Formula; System; Theory; Remark; Result
a free-standing (001) film of 6 cation layers cut from monoclinic (P21/c) HfO2; with 1 H2O taken up on each face per 26 Å² cell; one-shot HSE06 on r2SCAN+rVV10 orbitals and geometries; "not checked against measurements; sensitive to the arrangement of H; the k-mesh can miss a band edge"; "ionisation energy (mean of both faces) 7.89 eV; electron affinity (mean of both faces) 1.99 eV; calculated band gap (counting any surface states) 5.9 eV"
a free-standing (100) film of 6 cation layers cut from monoclinic (P21/c) Hf0.5Zr0.5O2; Hf and Zr in alternate planes, with 2 HF taken up on each face per 27 Å² cell; HSE06 on r2SCAN+rVV10 geometries; "not checked against measurements; sensitive to the arrangement of H; the k-mesh can miss a band edge"; "ionisation energy (mean of both faces) 8.78 eV; electron affinity (mean of both faces) 3.25 eV; calculated band gap (counting any surface states) 5.5 eV"
a free-standing (211) film of 5 cation layers cut from antipolar orthorhombic (Pbca) ZrO2; indexed on a 10.1 × 5.3 × 5.1 Å cell, at +3% biaxial strain, bare; one-shot HSE06 on r2SCAN+rVV10 orbitals and geometries; "this method missed its lab check; the k-mesh can miss a band edge"; ionisation energy (from the bulk band edge, mean of both faces) 7.55 eV